Relaxed structures from a DFT study of these cases:
- an O vacancy with added NH near the interface of Al2O3 on GaN(0001)
- an O vacancy near the interface of Al2O3 on GaN(0001)

They can include metastable forms and reference structures, such as a clean host or a free molecule. Learned potentials proposed many of the starting structures, and made any amorphous part.

A periodic cell (Al52Ga75H5N76O78, charge +1, net moment 1 μB), relaxed in r2SCAN:
286
Lattice="11.4785 0 0 -0.4415 11.47 0 -0.3313 -0.3754 23.6772" pbc="T T T"
N 7.85 5.494 0.037
N 0.789 10.088 0.043
N 8.731 2.456 0.117
N 2.521 4.008 0.066
N 10.943 4.785 0.129
N 6.53 0.169 0.232
N 0.327 1.688 0.192
N 4.739 6.261 0.18
N 6.952 8.551 0.158
N 3.893 9.359 0.19
N 1.673 7.061 0.255
N 10.032 7.833 0.308
N 9.146 10.891 0.299
Ga 5.15 1.481 0.667
Ga 2.149 2.2 0.695
Ga 7.343 3.736 0.675
Ga 2.537 10.625 0.746
Ga 10.466 3.008 0.773
Ga 4.302 4.462 0.751
Ga 1.217 5.24 0.797
Ga 9.563 6.001 0.807
Ga 6.547 6.746 0.777
Ga 3.47 7.569 0.824
Ga 0.333 8.356 0.837
Ga 5.656 9.825 0.827
Ga 10.961 11.337 0.802
Ga 8.288 0.732 0.856
Ga 8.671 9.084 0.893
N 5.175 1.44 2.659
N 2.102 2.201 2.668
N 10.491 2.97 2.722
N 7.384 3.726 2.674
N 4.297 4.484 2.713
N 1.218 5.258 2.741
N 6.521 6.781 2.735
N 2.531 10.619 2.709
N 10.946 11.372 2.743
N 8.277 0.691 2.781
N 9.599 6.01 2.757
N 3.427 7.558 2.76
N 0.344 8.326 2.772
N 8.711 9.087 2.813
N 5.639 9.851 2.764
Ga 3.421 0.935 3.334
Ga 5.63 3.211 3.329
Ga 6.497 0.183 3.361
Ga 0.344 1.696 3.353
Ga 8.715 2.484 3.366
Ga 2.539 3.973 3.357
Ga 10.932 4.746 3.383
Ga 7.828 5.493 3.363
Ga 4.754 6.266 3.355
Ga 1.662 7.038 3.389
Ga 10.046 7.798 3.387
Ga 6.946 8.561 3.403
Ga 3.859 9.353 3.368
Ga 0.786 10.108 3.398
Ga 9.169 10.881 3.392
N 6.508 0.177 5.313
N 3.411 0.929 5.298
N 0.336 1.687 5.313
N 8.727 2.467 5.324
N 5.632 3.218 5.293
N 2.531 3.977 5.32
N 10.93 4.743 5.34
N 7.834 5.506 5.318
N 4.751 6.279 5.312
N 1.652 7.033 5.338
N 10.048 7.798 5.339
N 6.958 8.574 5.347
N 3.856 9.347 5.323
N 0.771 10.097 5.344
N 9.173 10.871 5.34
Ga 8.284 0.676 5.946
Ga 5.174 1.442 5.933
Ga 4.307 4.491 5.924
Ga 3.422 7.552 5.936
Ga 5.63 9.859 5.938
Ga 11.376 -0.09 5.976
Ga 2.091 2.194 5.962
Ga 10.496 2.956 5.968
Ga 7.393 3.729 5.954
Ga 1.212 5.252 5.977
Ga 9.595 6.015 5.962
Ga 6.519 6.785 5.953
Ga 0.329 8.308 5.973
Ga 8.734 9.084 5.969
Ga 2.532 10.621 5.959
N -0.093 -0.103 7.934
N 8.296 0.663 7.898
N 5.162 1.442 7.885
N 2.082 2.192 7.93
N 10.505 2.943 7.932
N 7.396 3.727 7.912
N 4.307 4.501 7.878
N 9.585 6.009 7.917
N 6.528 6.802 7.908
N 3.418 7.553 7.89
N 0.327 8.295 7.93
N 8.752 9.081 7.925
N 5.635 9.869 7.885
N 2.518 10.615 7.919
N 1.203 5.25 7.953
Ga 6.516 0.196 8.504
Ga 3.411 0.925 8.549
Ga 8.726 2.442 8.535
Ga 5.621 3.218 8.508
Ga 2.559 3.974 8.524
Ga 4.757 6.289 8.492
Ga 6.969 8.604 8.514
Ga 3.87 9.344 8.484
Ga 0.329 1.659 8.608
Ga 10.887 4.738 8.562
Ga 7.827 5.513 8.567
Ga 1.665 7.047 8.553
Ga 10.044 7.774 8.578
Ga 0.757 10.069 8.571
Ga 9.182 10.869 8.573
N 6.511 0.25 10.437
N 4.772 6.305 10.436
N 3.873 9.356 10.422
N 3.386 0.913 10.537
N 8.729 2.445 10.476
N 5.607 3.22 10.454
N 2.591 3.972 10.489
N 10.856 4.734 10.534
N 7.79 5.515 10.544
N 1.686 7.027 10.542
N 10.041 7.738 10.538
N 6.972 8.658 10.462
N 0.766 10.004 10.547
N 9.213 10.872 10.528
N 0.326 1.623 10.61
Ga 1.205 5.209 10.974
Ga 5.63 9.955 11.014
Ga 2.528 10.573 11.015
Ga 5.166 1.461 11.118
Ga 10.462 2.924 11.129
Ga 7.375 3.694 11.065
Ga 4.363 4.537 11.071
Ga 6.503 6.868 11.083
Ga 3.47 7.581 11.076
Ga 8.758 9.101 11.103
Ga 8.282 0.662 11.171
Ga 2.092 2.217 11.158
Ga 0.31 8.217 11.222
Ga 9.523 6.001 11.277
Ga -0.52 11.268 11.298
H 8.306 0.602 12.705
O 1.022 5.028 12.792
O 5.392 10.263 12.839
O 7.288 3.272 12.882
O 4.804 4.672 12.932
O 6.536 7.407 12.875
N 4.019 7.587 12.908
O 9.028 8.946 12.942
O 4.894 1.617 12.984
O 1.831 2.483 12.99
O 2.603 10.466 12.986
O 10.383 2.993 13.074
O 9.025 6.106 13.147
O 0.213 7.853 13.131
O -0.245 10.723 13.118
H 2.72 9.523 13.205
Al 8.133 7.626 13.704
Al 5.375 8.704 13.723
Al 5.599 3.162 13.765
Al 0.488 3.604 13.768
Al 4.625 -0.193 13.918
Al 8.731 2.892 13.887
Al 4.144 6.024 13.922
Al 0.842 6.38 13.904
Al 10.532 9.173 14.086
Al 1.028 11.087 14.415
Al 2.763 2.343 14.5
O 2.469 6.188 14.598
O 3.017 0.602 14.835
O 8.668 1.331 14.78
O -0.243 5.24 14.845
Al 9.387 5.726 14.942
O 6.866 8.602 14.893
O 4.309 9.595 14.917
O 4.109 3.429 14.97
O 9.597 7.635 15.091
O 5.554 0.576 15.209
O 8.952 4.032 15.168
O 0.68 9.508 15.209
O 9.403 10.248 15.237
O 0.41 0.716 15.334
O 6.652 2.978 15.263
O 1.331 3.086 15.315
Al 10.128 0.504 15.463
O 4.852 6.52 15.457
Al 7.105 1.225 15.691
O 7.526 5.974 15.663
Al 7.923 9.626 15.966
Al 6.408 7.269 16.175
Al 7.453 4.25 16.289
Al 2.746 6.57 16.318
Al 0.013 5.237 16.648
Al 4.145 9.298 16.622
O 7.286 11.106 16.615
Al 4.729 0.928 16.745
Al 0.612 2.052 16.692
Al 4.34 3.984 16.677
O 0.918 6.757 16.662
O 2.75 8.278 16.741
O 10.296 1.605 16.842
Al 0.981 8.776 16.826
O 9.837 5.859 16.941
Al 9.561 7.616 17.045
O 7.929 8.267 17.098
O 3.848 2.366 17.299
O 6.314 1.522 17.364
O 5.916 4.512 17.369
O 3.16 5.181 17.357
O 5.355 8.178 17.367
O 10.745 8.863 17.416
O 0.184 3.713 17.513
O 4.047 10.822 17.531
O 8.517 3.882 17.768
O 1.547 1.407 18.108
Al 9.501 2.498 18.094
Al 7.236 0.335 18.179
O 1.534 9.762 18.413
Al 9.062 5.389 18.719
O 8.542 1.204 18.847
Al 3.301 2.327 19.008
O 9.651 7.201 19.006
Al 1.581 -0.067 19.13
Al 5.058 7.707 19.06
Al 10.308 9.358 19.071
Al 5.878 4.643 19.199
O -0.601 11.059 19.247
Al 2.905 5.349 19.334
O 4.624 6.026 19.346
O 8.707 10.131 19.343
O 5.949 10.771 19.31
Al 0.339 3.537 19.388
O 2.162 3.69 19.385
O 1.617 6.649 19.403
Al 4.132 10.648 19.443
O 10.61 2.25 19.48
O 10.692 4.982 19.471
O 3.738 8.826 19.467
O 3.407 0.584 19.593
Al 9.94 0.547 19.725
O 4.82 3.259 19.676
O 7.523 5.207 19.71
Al 1.922 8.45 19.651
Al -0.24 6.692 19.854
O 6.495 8.068 19.946
Al 7.162 9.635 19.876
O 0.079 8.515 20.083
O 1.583 -0.311 21.108
O 6.733 2.076 21.346
O 0.534 3.658 21.31
O 3.034 5.173 21.286
O 9.367 0.642 21.438
O 3.974 10.623 21.357
O 3.389 2.283 21.53
O 5.787 4.78 21.521
O 2.019 8.624 21.474
Al 5.24 2.935 21.555
O 8.956 3.855 21.58
O 10.769 6.333 21.582
O 7.268 9.737 21.64
Al 3.14 0.455 21.686
Al 7.59 5.131 21.652
O 8.015 6.917 21.736
O 4.822 7.636 21.748
Al 2.236 3.665 21.847
O 10.028 9.271 21.768
Al 0.466 9.586 21.776
Al 8.345 2.135 21.913
Al 10.597 4.527 21.927
Al 6.622 8.059 21.904
Al 4.464 5.897 22.002
Al 3.646 8.988 22.014
Al 9.612 7.538 22.165
Al 8.77 10.483 22.162
H -0.032 1.292 22.848
H 6.234 -0.236 22.888
H 1.342 6.715 22.912
N 5.25 2.862 23.642
N 3.078 0.511 23.65

A periodic cell (Al52Ga75H5N76O78, charge +1, net moment 1 μB), relaxed in r2SCAN:
286
Lattice="11.4785 0 0 -0.4415 11.47 0 -0.3313 -0.3754 23.6772" pbc="T T T"
N 7.861 5.5 0.043
N 0.794 10.091 0.038
N 8.739 2.461 0.11
N 2.525 4.007 0.082
N 10.952 4.79 0.124
N 6.539 0.175 0.232
N 0.336 1.691 0.19
N 4.75 6.266 0.17
N 6.964 8.556 0.155
N 3.906 9.367 0.19
N 1.685 7.064 0.251
N 10.045 7.835 0.292
N 9.155 10.892 0.285
Ga 5.159 1.487 0.668
Ga 2.158 2.196 0.697
Ga 7.353 3.741 0.67
Ga 4.311 4.47 0.746
Ga 2.545 10.629 0.739
Ga 8.3 0.736 0.846
Ga 10.474 3.012 0.763
Ga 1.223 5.245 0.796
Ga 9.575 6.008 0.799
Ga 6.555 6.752 0.769
Ga 3.482 7.575 0.812
Ga 0.342 8.36 0.828
Ga 5.67 9.831 0.822
Ga 10.967 11.34 0.793
Ga 8.685 9.087 0.881
N 5.185 1.444 2.664
N 2.111 2.204 2.672
N 10.502 2.975 2.72
N 7.396 3.731 2.676
N 4.307 4.492 2.713
N 1.227 5.265 2.742
N 6.531 6.789 2.733
N 2.541 10.624 2.708
N 10.954 11.378 2.739
N 8.288 0.695 2.777
N 9.612 6.018 2.753
N 3.437 7.564 2.754
N 0.354 8.332 2.767
N 8.724 9.094 2.808
N 5.65 9.858 2.762
Ga 3.433 0.938 3.338
Ga 5.641 3.217 3.33
Ga 6.509 0.188 3.364
Ga 0.354 1.7 3.356
Ga 8.728 2.487 3.368
Ga 2.549 3.976 3.356
Ga 10.942 4.75 3.383
Ga 7.841 5.5 3.358
Ga 4.764 6.274 3.354
Ga 1.673 7.045 3.389
Ga 10.059 7.804 3.386
Ga 6.958 8.57 3.401
Ga 3.87 9.358 3.366
Ga 0.796 10.114 3.397
Ga 9.18 10.887 3.394
N 6.517 0.186 5.315
N 3.422 0.939 5.3
N 0.345 1.695 5.317
N 8.739 2.472 5.327
N 5.642 3.226 5.293
N 2.538 3.984 5.317
N 10.939 4.749 5.338
N 7.846 5.518 5.313
N 4.757 6.291 5.309
N 1.661 7.043 5.338
N 10.059 7.809 5.337
N 6.965 8.589 5.345
N 3.865 9.359 5.319
N 0.781 10.108 5.342
N 9.183 10.883 5.345
Ga 5.183 1.451 5.949
Ga 4.311 4.502 5.927
Ga 3.428 7.57 5.948
Ga 11.387 -0.081 5.993
Ga 8.285 0.685 5.964
Ga 2.101 2.204 5.975
Ga 10.506 2.966 5.981
Ga 7.403 3.74 5.954
Ga 1.221 5.26 5.985
Ga 9.608 6.026 5.967
Ga 6.527 6.798 5.952
Ga 0.339 8.324 5.983
Ga 8.742 9.095 5.975
Ga 5.632 9.874 5.956
Ga 2.54 10.633 5.97
N -0.076 -0.095 7.947
N 8.292 0.669 7.915
N 5.173 1.452 7.894
N 2.095 2.2 7.936
N 10.518 2.951 7.941
N 7.412 3.739 7.903
N 4.312 4.513 7.87
N 9.605 6.02 7.916
N 6.539 6.815 7.895
N 3.422 7.575 7.892
N 0.341 8.315 7.932
N 8.762 9.091 7.923
N 5.633 9.885 7.899
N 2.528 10.632 7.916
N 1.214 5.255 7.95
Ga 8.738 2.45 8.548
Ga 5.634 3.234 8.512
Ga 2.571 3.979 8.548
Ga 4.766 6.302 8.493
Ga 6.976 8.617 8.521
Ga 3.865 9.365 8.532
Ga 6.511 0.202 8.562
Ga 3.423 0.93 8.587
Ga 0.349 1.667 8.635
Ga 10.905 4.746 8.585
Ga 7.842 5.527 8.563
Ga 1.67 7.053 8.566
Ga 10.064 7.786 8.589
Ga 0.789 10.08 8.614
Ga 9.194 10.878 8.584
N 5.628 3.259 10.435
N 4.776 6.327 10.411
N 6.485 0.255 10.505
N 3.398 0.929 10.539
N 8.739 2.453 10.481
N 2.6 3.979 10.506
N 7.81 5.536 10.521
N 1.68 7.027 10.526
N 10.063 7.753 10.54
N 6.983 8.672 10.45
N 3.854 9.386 10.456
N 9.217 10.886 10.527
N 0.345 1.634 10.626
N 10.873 4.743 10.555
N 0.801 10.017 10.574
Ga 1.221 5.222 11.01
Ga 7.39 3.722 11.057
Ga 4.372 4.567 11.082
Ga 6.504 6.874 11.072
Ga 3.473 7.591 11.082
Ga 8.767 9.112 11.102
Ga 5.621 9.929 11.076
Ga 8.277 0.672 11.186
Ga 5.142 1.528 11.18
Ga 2.12 2.217 11.207
Ga 10.474 2.929 11.15
Ga 2.539 10.612 11.202
Ga 9.531 6.021 11.283
Ga 0.336 8.232 11.251
Ga -0.512 11.269 11.306
H 8.322 0.607 12.717
O 1.1 5.02 12.839
O 6.562 7.384 12.837
O 7.32 3.363 12.875
O 4.793 4.798 12.914
N 3.74 7.575 12.934
O 9.071 8.949 12.925
O 5.351 10.031 12.891
O 4.775 1.955 12.952
O 1.838 2.447 13.042
O 10.398 3 13.082
O 9.029 6.128 13.135
O -0.247 10.698 13.093
O 2.559 10.807 13.087
O 0.247 7.843 13.161
H 2.988 8.113 13.363
Al 5.611 3.323 13.749
Al 8.129 7.663 13.669
Al 0.514 3.58 13.799
Al 5.309 8.4 13.824
Al 8.732 2.902 13.891
Al 4.015 6.038 13.964
Al 0.836 6.359 13.951
Al 4.165 10.921 13.953
Al 10.566 9.19 14.081
Al 1.133 11.134 14.306
Al 2.861 2.401 14.517
O 8.659 1.331 14.753
O -0.288 5.228 14.841
O 2.403 6.164 14.814
Al 9.342 5.736 14.921
O 6.964 8.619 14.858
O 5.549 0.486 15.016
O 4.116 3.632 14.988
O 4.254 9.44 14.988
O 5.082 6.843 15.094
O 9.662 7.625 15.102
O 3.067 0.735 15.194
O 0.424 0.774 15.18
O 6.65 2.986 15.23
O 8.979 4.016 15.187
O 0.721 9.614 15.228
O 9.441 10.243 15.216
Al 10.148 0.499 15.376
O 1.371 3.133 15.357
Al 7.035 1.182 15.601
O 7.535 5.947 15.64
Al 7.96 9.642 15.949
Al 6.502 7.313 16.141
Al 7.464 4.228 16.291
Al 4.515 0.845 16.505
Al 0.631 1.977 16.637
Al -0.165 5.071 16.648
Al 2.404 6.49 16.551
O 7.261 11.098 16.566
Al 4.345 3.977 16.725
Al 4.073 9.164 16.677
O 10.331 1.446 16.844
O 0.726 6.509 16.942
O 2.587 8.22 16.852
Al 0.977 9.106 16.896
O 9.72 5.827 16.963
Al 9.628 7.614 17.027
O 7.973 8.269 17.083
O 6.156 1.45 17.216
O 3.816 2.374 17.264
O 5.923 4.54 17.366
O 3.225 5.211 17.439
O 5.333 8.066 17.363
O 10.765 8.918 17.435
O -0.001 3.558 17.512
O 3.979 10.763 17.469
O 8.502 3.822 17.777
Al 9.56 2.461 18.031
Al 7.15 0.372 18.087
O 1.524 1.397 18.117
O 1.559 9.86 18.478
Al 9.057 5.365 18.701
O 8.496 1.192 18.767
Al 3.284 2.319 18.95
O 9.7 7.23 19.004
Al 5.072 7.684 19.075
Al 10.27 9.311 19.119
Al 1.533 -0.018 19.21
Al 5.889 4.643 19.195
O 5.907 10.802 19.26
O -0.629 11.027 19.312
Al 0.307 3.475 19.392
O 2.131 3.675 19.364
Al 2.931 5.318 19.388
O 4.65 6.017 19.436
O 3.748 8.821 19.435
O 8.681 10.127 19.366
Al 4.094 10.662 19.368
O 10.566 2.201 19.506
O 10.703 4.964 19.454
O 1.68 6.646 19.471
O 3.395 0.612 19.608
Al 9.864 0.507 19.685
O 4.798 3.278 19.663
O 7.531 5.213 19.707
Al 1.945 8.451 19.656
Al -0.192 6.671 19.815
O 6.501 8.098 19.946
Al 7.112 9.693 19.873
O 0.115 8.509 20.082
O 1.58 -0.275 21.143
O 6.726 2.085 21.346
O 0.532 3.624 21.319
O 3.043 5.137 21.311
O 3.98 10.629 21.333
O 9.324 0.635 21.419
Al 5.233 2.942 21.543
O 5.804 4.769 21.538
O 2.038 8.654 21.478
O 3.408 2.29 21.565
O 8.958 3.86 21.583
Al 7.6 5.133 21.644
O 10.786 6.323 21.56
O 7.238 9.763 21.645
Al 3.166 0.463 21.674
O 8.021 6.921 21.732
O 10.026 9.266 21.746
O 4.83 7.645 21.751
Al 0.474 9.595 21.762
Al 8.343 2.135 21.894
Al 2.232 3.642 21.864
Al 10.604 4.524 21.913
Al 6.632 8.071 21.888
Al 4.479 5.898 21.98
Al 3.665 9.008 22.009
Al 9.629 7.528 22.14
Al 8.764 10.481 22.141
H -0.016 1.294 22.846
H 6.243 -0.229 22.888
H 1.35 6.715 22.907
N 3.092 0.513 23.655
N 5.261 2.867 23.655

A periodic cell (Al52Ga75H5N76O78, charge +1, net moment 1 μB), relaxed in r2SCAN:
286
Lattice="11.4785 0 0 -0.4415 11.47 0 -0.3313 -0.3754 23.6772" pbc="T T T"
N 7.857 5.5 0.039
N 0.793 10.091 0.042
N 8.734 2.461 0.115
N 2.521 4.007 0.067
N 10.949 4.787 0.137
N 6.535 0.174 0.234
N 0.331 1.69 0.194
N 4.748 6.267 0.174
N 6.96 8.559 0.155
N 3.901 9.365 0.193
N 1.68 7.063 0.253
N 10.041 7.837 0.294
N 9.154 10.897 0.288
Ga 5.156 1.486 0.672
Ga 2.154 2.199 0.699
Ga 7.348 3.741 0.679
Ga 4.308 4.466 0.745
Ga 2.542 10.629 0.749
Ga 10.469 3.007 0.777
Ga 1.225 5.242 0.802
Ga 9.569 6.008 0.808
Ga 6.554 6.754 0.776
Ga 3.478 7.573 0.821
Ga 0.339 8.358 0.835
Ga 5.665 9.831 0.83
Ga 10.965 11.34 0.804
Ga 8.294 0.735 0.854
Ga 8.681 9.09 0.888
N 5.181 1.44 2.664
N 2.107 2.2 2.671
N 10.495 2.968 2.726
N 7.391 3.728 2.679
N 4.303 4.486 2.71
N 1.224 5.259 2.745
N 6.527 6.785 2.736
N 2.536 10.62 2.713
N 10.948 11.372 2.746
N 8.281 0.69 2.781
N 9.605 6.014 2.757
N 3.432 7.559 2.759
N 0.348 8.327 2.77
N 8.717 9.09 2.811
N 5.644 9.853 2.765
Ga 3.428 0.935 3.339
Ga 5.635 3.212 3.332
Ga 6.501 0.182 3.369
Ga 0.35 1.695 3.358
Ga 8.719 2.481 3.374
Ga 2.546 3.972 3.357
Ga 10.935 4.747 3.382
Ga 7.834 5.495 3.364
Ga 4.759 6.267 3.354
Ga 1.667 7.04 3.391
Ga 10.052 7.801 3.39
Ga 6.95 8.566 3.408
Ga 3.866 9.354 3.37
Ga 0.791 10.108 3.4
Ga 9.171 10.882 3.399
N 6.51 0.171 5.321
N 3.419 0.927 5.302
N 0.341 1.685 5.319
N 8.729 2.458 5.334
N 5.638 3.213 5.297
N 2.537 3.971 5.319
N 10.932 4.739 5.339
N 7.841 5.506 5.319
N 4.755 6.278 5.311
N 1.656 7.031 5.342
N 10.052 7.798 5.345
N 3.863 9.348 5.323
N 0.776 10.095 5.347
N 9.172 10.871 5.35
N 6.958 8.579 5.353
Ga 5.182 1.436 5.947
Ga 4.312 4.488 5.923
Ga 3.429 7.556 5.937
Ga 11.379 -0.094 5.98
Ga 8.276 0.669 5.967
Ga 2.099 2.188 5.968
Ga 10.499 2.953 5.972
Ga 7.398 3.727 5.956
Ga 1.216 5.243 5.971
Ga 9.602 6.012 5.963
Ga 6.524 6.786 5.951
Ga 0.335 8.31 5.979
Ga 8.734 9.082 5.975
Ga 5.629 9.862 5.964
Ga 2.54 10.619 5.962
N -0.093 -0.112 7.938
N 8.276 0.65 7.928
N 5.171 1.433 7.899
N 2.091 2.179 7.938
N 10.505 2.938 7.938
N 7.403 3.724 7.913
N 4.312 4.496 7.874
N 1.206 5.231 7.945
N 9.597 6.004 7.923
N 6.537 6.802 7.902
N 3.421 7.559 7.887
N 0.334 8.298 7.944
N 8.75 9.076 7.933
N 5.625 9.87 7.919
N 2.527 10.613 7.914
Ga 8.727 2.432 8.537
Ga 5.626 3.211 8.508
Ga 2.568 3.963 8.526
Ga 4.762 6.291 8.478
Ga 1.674 7.024 8.526
Ga 6.964 8.603 8.529
Ga 3.855 9.345 8.532
Ga 6.497 0.189 8.579
Ga 3.424 0.909 8.569
Ga 0.333 1.651 8.603
Ga 10.896 4.73 8.57
Ga 7.831 5.513 8.561
Ga 10.045 7.773 8.569
Ga 0.783 10.082 8.577
Ga 9.18 10.864 8.579
N 5.621 3.221 10.446
N 4.774 6.314 10.404
N 6.46 0.24 10.548
N 3.399 0.895 10.536
N 8.731 2.426 10.479
N 2.603 3.956 10.495
N 7.804 5.513 10.535
N 1.678 6.985 10.508
N 6.976 8.65 10.47
N 3.837 9.35 10.469
N 9.202 10.866 10.532
N 0.325 1.607 10.599
N 10.867 4.721 10.559
N 10.053 7.736 10.555
N 0.793 10.022 10.558
Ga 7.387 3.692 11.04
Ga 1.218 5.179 10.995
Ga 2.106 2.179 11.125
Ga 10.465 2.901 11.122
Ga 4.383 4.553 11.055
Ga 6.497 6.85 11.086
Ga 3.453 7.56 11.086
Ga 0.347 8.228 11.069
Ga 8.754 9.1 11.108
Ga 5.606 9.899 11.089
Ga 8.266 0.651 11.195
Ga 5.107 1.516 11.202
Ga 2.539 10.585 11.196
Ga 9.525 5.991 11.276
Ga -0.531 11.253 11.295
H 8.342 0.589 12.73
O 1.112 4.899 12.839
O 7.34 3.291 12.864
O 4.931 4.783 12.853
N 3.876 7.366 12.899
O 6.577 7.353 12.86
O 9.063 8.958 12.949
O 5.308 9.98 12.904
O 4.639 2.04 13.024
O 1.851 2.301 12.966
O 10.423 2.932 13.081
O -0.278 10.672 13.11
O 2.527 10.736 13.094
O 9.092 6.154 13.15
O 0.53 7.784 13.169
H 1.125 8.449 13.579
Al 5.672 3.349 13.725
Al 0.587 3.394 13.733
Al 8.128 7.653 13.698
Al 5.284 8.345 13.843
Al 8.764 2.892 13.882
Al 4.095 5.862 14.029
Al 0.926 6.191 13.985
Al 4.132 10.859 13.986
Al 10.403 9.328 14.185
Al 3.04 2.356 14.328
Al 1.12 11.13 14.314
O 8.646 1.355 14.789
O 2.465 6.137 14.818
O 4.119 3.805 14.936
O -0.271 5.265 14.9
Al 9.381 5.749 14.94
O 6.939 8.619 14.874
O 5.555 0.473 14.995
O 4.245 9.391 15.002
O 3.11 0.702 15.144
O 5.089 6.784 15.149
O 9.647 7.7 15.105
O 0.428 0.747 15.215
O 6.616 3.003 15.24
O 8.956 4.04 15.152
O 0.668 9.537 15.182
O 1.487 3.069 15.251
O 9.366 10.33 15.283
Al 10.145 0.577 15.43
Al 7.017 1.197 15.607
O 7.566 5.983 15.64
Al 7.89 9.662 15.979
Al 6.493 7.311 16.168
Al 7.456 4.258 16.271
Al 4.511 0.854 16.495
Al 2.474 6.541 16.534
Al 0.716 2.062 16.61
O 7.207 11.115 16.592
Al 4.335 4.019 16.708
Al -0.106 5.211 16.698
Al 4.1 9.194 16.707
O 10.372 1.629 16.806
O 0.748 6.739 16.841
O 2.644 8.247 16.839
Al 0.934 8.923 16.871
O 9.742 5.875 16.953
Al 9.58 7.653 17.056
O 7.933 8.29 17.105
O 6.141 1.479 17.216
O 3.814 2.405 17.212
O 5.919 4.576 17.358
O 3.194 5.229 17.441
O 5.341 8.082 17.384
O 10.707 8.961 17.426
O 0.226 3.69 17.472
O 4.001 10.79 17.476
O 8.506 3.87 17.752
Al 9.5 2.483 18.035
Al 7.113 0.398 18.106
O 1.557 1.416 18.095
O 1.523 9.82 18.436
O 8.496 1.197 18.746
Al 9.051 5.398 18.705
Al 3.29 2.323 18.92
O 9.674 7.239 19.002
Al 5.071 7.697 19.097
Al 10.282 9.366 19.118
Al 1.555 -0.027 19.164
Al 5.884 4.652 19.2
O 5.909 10.821 19.287
O -0.621 11.079 19.282
Al 0.333 3.518 19.358
O 2.161 3.677 19.394
O 10.72 5 19.387
Al 2.927 5.333 19.4
O 4.643 6.027 19.424
O 1.658 6.654 19.442
O 3.74 8.837 19.429
O 8.689 10.16 19.373
Al 4.1 10.673 19.393
O 10.565 2.257 19.451
O 3.398 0.612 19.584
O 4.809 3.271 19.642
Al 9.877 0.546 19.686
O 7.53 5.22 19.705
Al 1.934 8.463 19.65
Al -0.215 6.693 19.83
Al 7.123 9.709 19.884
O 6.505 8.118 19.951
O 0.098 8.521 20.076
O 1.585 -0.285 21.12
O 6.734 2.092 21.329
O 0.523 3.653 21.296
O 3.038 5.159 21.311
O 3.97 10.632 21.336
O 9.339 0.659 21.413
Al 5.235 2.938 21.546
O 5.797 4.773 21.523
O 2.031 8.648 21.471
O 3.412 2.289 21.558
O 8.961 3.867 21.577
O 10.762 6.318 21.553
Al 3.155 0.467 21.686
Al 7.595 5.14 21.656
O 8.014 6.929 21.73
O 4.826 7.651 21.74
O 10.027 9.277 21.746
O 7.247 9.777 21.651
Al 2.231 3.648 21.846
Al 0.476 9.602 21.776
Al 8.341 2.148 21.91
Al 10.602 4.522 21.942
Al 6.63 8.084 21.899
Al 4.478 5.903 21.993
Al 3.655 9.008 22.018
Al 9.62 7.538 22.148
Al 8.771 10.499 22.147
H -0.026 1.293 22.85
H 6.241 -0.233 22.89
H 1.351 6.713 22.91
N 5.26 2.866 23.647
N 3.085 0.513 23.655
